DFT results

Crystal  Symmetry  Case  Method  Remark  Electron band mass [mₑ]
Hf2ZrSiO8  C222, #21  keeping the Hf2ZrTiO8 lattice  r²SCAN  -  0.96
SrLaGaO4  I4mm, #107  under biaxial strain of +1% in the (110) plane  PBEsol  -  0.65
In4AlN5  C2/m  -  PBE+D3  -  0.11
InGaAlP3  Cm, #8  ε = -4.5% along [010], all other strain components zero  PBE  -  0.34
ordered KTa0.5Nb0.5O3  P4mm, #99  under biaxial strain of +2% in the (001) plane  r²SCAN  doubtful  0.44
Ca3PCl3  Pm-3m  on the lattice of Ca3AsCl3  PBEsol  -  0.44
BaAl2SnO6  R32  -  PBE  -  0.20
Sr2ZrSnO6  I4/m  -  PBEsol  -  0.51